{"compound": "B2 MnNi", "space_group": "No. 221", "system": "+2% biaxial strain in (001), no Poisson relaxation", "method": "GGA-PBE", "avg. NN distance rNN [Å]": 2.563, "minimum first-shell distance around Mn [Å]": 2.563, "maximum first-shell bond length around manganese [Å]": 2.563}